Computed values

compound; case; theory; remark; thermodynamic threshold energy at 0 K [eV]
the gas-phase ion-pair formation e⁻ + ZrCp(NMe2)2 → ZrCp(NMe2)⁺ (rearranged) + NMe2⁻ + e⁻; -; B2GP-PLYP-D3(BJ)//ωB97X-D3(BJ); not checked against measurements; 8.64
gas-phase dissociative ionization e⁻ + VCl3(SMe) → VCl2(SMe)⁺ (rearranged) + Cl + 2 e⁻; -; ωB97M-V//ωB97X-D3(BJ); not checked against measurements; 11.82
the gas-phase dissociative electron attachment e⁻ + CuCp → Cu⁻ + Cp; -; PBE0-D3(BJ)//ωB97X-D3(BJ); not checked against measurements; 1.05
the gas-phase dissociative ionization e⁻ + Ir(SiH3)(CO)3 → Ir(CO)3⁺ + SiH3 + 2 e⁻; -; CCSD(T)//ωB97X-D3(BJ); not checked against measurements; 10.79
gas-phase dissociative ionization e⁻ + Ru(EtCp)Et(CO) → Ru(EtCp)(CO)⁺ + C2H5 + 2 e⁻; -; ωB97M-V//ωB97X-D3(BJ); not checked against measurements; 9.15
gas-phase dissociative electron attachment e⁻ + SeH(NMe2) → SeH⁻ + NMe2; -; B2GP-PLYP-D3(BJ)//ωB97X-D3(BJ); not checked against measurements; -0.06
the gas-phase dissociative ionization e⁻ + Si(tBu)Cl3 → SiCl3⁺ + tBu + 2 e⁻; -; r²SCAN-D4//ωB97X-D3(BJ); not checked against measurements; 11.21
the gas-phase ion-pair formation e⁻ + CHFBr2 → CFBr2⁺ + H⁻ + e⁻; -; ωB97M-V//ωB97X-D3(BJ); not checked against measurements; 11.28
the gas-phase ion-pair formation e⁻ + Si(SiH3)F3 → SiF3⁻ + SiH3⁺ + e⁻; -; PBE0-D3(BJ)//ωB97X-D3(BJ); not checked against measurements; 9.36
AlCl2⁻ formation through loss of neutral CF3 in DEA to gaseous Al(CF3)Cl2; -; CCSD(T)//ωB97X-D3(BJ); not checked against measurements; 0.96
gas-phase dissociative ionization e⁻ + ScCl2(NHMe) → ScCl2 + NHMe⁺ (rearranged) + 2 e⁻; -; PBE0-D3(BJ)//ωB97X-D3(BJ); not checked against measurements; 10.18
gas-phase negative ion formation via e⁻ + AlBr2 → AlBr⁻ + Br; -; CCSD(T)//ωB97X-D3(BJ); not checked against measurements; 2.02
gas-phase dissociative ionization e⁻ + InCl(OtBu) → InCl + OtBu⁺ (rearranged) + 2 e⁻; -; r²SCAN-D4//ωB97X-D3(BJ); not checked against measurements; 7.17
gas-phase dissociative ionization e⁻ + NbMe2 → NbMe⁺ + CH3 + 2 e⁻; -; ωB97M-V//ωB97X-D3(BJ); not checked against measurements; 9.42
gas-phase dissociative electron attachment e⁻ + i-C3F7OCH3 → CF3CF(O)CF3 + CH3⁻; parent molecule: heptafluoroisopropyl methyl ether; r²SCAN-D4//ωB97X-D3(BJ); not checked against measurements; 3.40
gas-phase dissociative ionization e⁻ + ZnHMe → ZnMe⁺ + H + 2 e⁻; -; B2GP-PLYP-D3(BJ)//ωB97X-D3(BJ); not checked against measurements; 10.51
gas-phase dissociative electron attachment e⁻ + La(SMe)3 → La(SMe)2 + SMe⁻; -; r²SCAN-D4//ωB97X-D3(BJ); not checked against measurements; 2.03
gas-phase dissociative ionization e⁻ + InH(NMe2) → In(NMe2) + H⁺ + 2 e⁻; -; CCSD(T)//ωB97X-D3(BJ); not checked against measurements; 14.63
the gas-phase dissociative ionization e⁻ + CoCp(N2) → Co(N2) + Cp⁺ + 2 e⁻; -; ωB97M-V//ωB97X-D3(BJ); "not checked against measurements; a ground state's spin is unsure; spin-contaminated"; 12.00
the gas-phase dissociative electron attachment e⁻ + Sn(vinyl)2 → Sn(vinyl) + C2H3⁻; -; PBE0-D3(BJ)//ωB97X-D3(BJ); not checked against measurements; 2.20
the gas-phase dissociative ionization e⁻ + HfH3(SH) → HfH3 + SH⁺ + 2 e⁻; -; B2GP-PLYP-D3(BJ)//ωB97X-D3(BJ); not checked against measurements; 14.66
gas-phase dissociative ionization e⁻ + SnMe(CF3) → Sn(CF3) + CH3⁺ + 2 e⁻; -; CCSD(T)//ωB97X-D3(BJ); not checked against measurements; 12.23
the gas-phase dissociative electron attachment e⁻ + SiH3CH2SiH2Me → SiH3CH2SiH2⁻ + CH3; parent molecule: 1,3-disilabutane; r²SCAN-D4//ωB97X-D3(BJ); not checked against measurements; 2.17
the gas-phase dissociative ionization e⁻ + Me2NNH2 → (CH3)2NNH + H⁺ + 2 e⁻; parent molecule: 1,1-dimethylhydrazine; r²SCAN-D4//ωB97X-D3(BJ); -; 16.77
gas-phase negative ion formation via e⁻ + C3H6 → CH3CCH2⁻ + H; parent molecule: propene; B2GP-PLYP-D3(BJ)//ωB97X-D3(BJ); not checked against measurements; 3.93
the gas-phase dissociative ionization e⁻ + SiH2(SiMe3) → SiH2⁺ + SiMe3 + 2 e⁻; -; CCSD(T)//ωB97X-D3(BJ); not checked against measurements; 11.64
the gas-phase ion-pair formation e⁻ + CH2FCl → CHFCl⁺ + H⁻ + e⁻; -; B2GP-PLYP-D3(BJ)//ωB97X-D3(BJ); not checked against measurements; 12.01
gas-phase dissociative electron attachment e⁻ + SiEt2Cl2 → SiEtCl2⁻ + C2H5; -; ωB97M-V//ωB97X-D3(BJ); not checked against measurements; 1.58
gas-phase dissociative ionization e⁻ + GeMe3(O2CH) → GeMe2(O2CH) + CH3⁺ + 2 e⁻; -; r²SCAN-D4//ωB97X-D3(BJ); not checked against measurements; 13.36
gas-phase dissociative ionization e⁻ + TaCl5(thf) → TaCl4(thf) + Cl⁺ + 2 e⁻; thf: tetrahydrofuran; B2GP-PLYP-D3(BJ)//ωB97X-D3(BJ); not checked against measurements; 16.70
gas-phase dissociative ionization e⁻ + Mo(PhEt)(CO)2 → Mo(CO)2 + PhEt⁺ + 2 e⁻; PhEt: ethylbenzene; B2GP-PLYP-D3(BJ)//ωB97X-D3(BJ); "not checked against measurements; a ground state's spin is unsure"; 12.09
gas-phase dissociative ionization e⁻ + SnCl3(OSiMe3) → SnCl2(OSiMe3)⁺ (rearranged) + Cl + 2 e⁻; -; r²SCAN-D4//ωB97X-D3(BJ); not checked against measurements; 10.40